DFT results

Within r2SCAN+rVV10, monoclinic Mg(ClO₄)₂·2H₂O(20-1) (space group C2/m, #12) (terminated by 2 H, with O beneath) is found to have a calculated forbidden gap width at the crystal surface of 6.45 eV. Within DFT (r2SCAN), B-V₂O₅(001) (space group C2/c, #15) (O-terminated, with O beneath) is found to have a calculated forbidden gap width at the crystal surface of 1.64 eV. Within DFT (r2SCAN), monoclinic SrVN₂(110) (space group P2₁/c, #14) (terminated by half a layer of V₂N₄, with SrV beneath) is found to have a calculated forbidden gap width at the crystal surface of 0.00 eV. trigonal Ho₂CF₂(0001) (space group P-3m1, #164) (F-terminated, with Ho beneath) was studied in DFT (r2SCAN) (remark: 4f levels left out), where its calculated forbidden gap width at the crystal surface equals 1.42 eV. Within r2SCAN+U, the (01-1) surface of Na2MnP2O7 (space group P-1) (ending in NaO over O) is found to have a calculated forbidden gap width at the crystal surface of 4.26 eV. Within r2SCAN+U, orthorhombic ScMoO₄(010) (space group Pbcn, #60) (terminated by 2 O, with Mo beneath) is found to have a calculated forbidden gap width at the crystal surface of 1.01 eV. monoclinic BaPt(PO₄)₂(11-2) (space group C2/m, #12) (O-terminated, with O and O beneath) was studied in DFT (r2SCAN), where its calculated forbidden gap width at the crystal surface equals 0.57 eV. monoclinic BaMn(PO₄)F₂(001) (space group P2₁/c, #14) (O-terminated, with O (out of BaPO), F, BaP (out of BaPO) and O beneath) was studied in r2SCAN+U, where its calculated forbidden gap width at the crystal surface equals 1.05 eV. monoclinic Ca₃Ge₂P₄(100) (space group P2₁/c, #14) (terminated by Ca (out of CaGe), with half a layer of P, Ge, 2 Ca, Ge (out of CaGe) and P beneath) was studied in DFT (r2SCAN), where its calculated forbidden gap width at the crystal surface equals 0.44 eV. Within r2SCAN+rVV10, the (102) surface of Cd3BeTe4 (space group I-42m) (ending in Te over Cd3BeTe2) is found to have a calculated forbidden gap width at the crystal surface of 1.68 eV. orthorhombic Sb₂O₃(100) (space group Pccn, #56) (Sb-terminated, with O beneath) was studied in DFT (r2SCAN), where its calculated forbidden gap width at the crystal surface equals 2.66 eV. orthorhombic BaPdS₂(130) (space group Cmcm, #63) (S-terminated, with BaS beneath) was studied in r2SCAN+rVV10, where its calculated forbidden gap width at the crystal surface equals 0.02 eV. 1:2 ordered perovskite Ba₃ZnTa₂O₉(10-11) (terminated by half a layer of ZnO₂, with BaO beneath) was studied in DFT (r2SCAN), where its calculated forbidden gap width at the crystal surface equals 3.11 eV. Within DFT (r2SCAN), orthorhombic Ca₂Cu₃O₅(100) (space group Cmmm, #65) (Ca₂Cu₃O₅-terminated, with Ca₂Cu₃O₅ beneath) is found to have a calculated forbidden gap width at the crystal surface of 0.45 eV. monoclinic Ga₂AlAsTe₃(010) (space group Cm, #8) (Ga₂AlAsTe₃-terminated, with Ga₂AlAsTe₃ beneath) was studied in r2SCAN+rVV10, where its calculated forbidden gap width at the crystal surface equals 0.47 eV. The (001) surface of Ba2Ni2ClF7 (space group P21/m) (ending in Cl over Ba) was studied in r2SCAN+U, where its calculated forbidden gap width at the crystal surface equals 4.27 eV. Within DFT (r2SCAN), rhombohedral Ca₂Ti₇O₁₆(02-21) (space group R-3, #148) (O-terminated, with 3 O and Ti beneath) is found to have a calculated forbidden gap width at the crystal surface of 2.78 eV. Within r2SCAN+rVV10, monoclinic Ba₅CrN₅(001) (space group C2/m, #12) (Ba-terminated, with N beneath) is found to have a calculated forbidden gap width at the crystal surface of 0.00 eV. tetragonal LiBeP(100) (space group P4/nmm, #129) (LiBeP-terminated, with LiBeP beneath) was studied in DFT (r2SCAN), where its calculated forbidden gap width at the crystal surface equals 1.52 eV. Within r2SCAN+U, orthorhombic SrV₂O(PO₄)₂(100) (space group Pnma, #62) (Sr-terminated, with O, half a layer of O and P beneath) is found to have a calculated forbidden gap width at the crystal surface of 0.37 eV. tetragonal GaCrNbO₆(100) (space group P4₂nm, #102) (terminated by 3 O, with GaCrNb beneath) was studied in DFT (r2SCAN), where its calculated forbidden gap width at the crystal surface equals 0.00 eV. Within r2SCAN+rVV10, triclinic Pd(AsF₆)₂(01-2) (space group P-1, #2) (terminated by 2 F, with 4 F beneath) is found to have a calculated forbidden gap width at the crystal surface of 2.31 eV. triclinic Nb₂S₉(10-1) (space group P-1, #2) (S-terminated, with S, S, S, S, S and 2 S beneath) was studied in r2SCAN+rVV10, where its calculated forbidden gap width at the crystal surface equals 1.33 eV. Within DFT (r2SCAN), orthorhombic NaHF₂(010) (space group Pnnm, #58) (F-terminated, with NaH beneath) is found to have a calculated forbidden gap width at the crystal surface of 7.98 eV.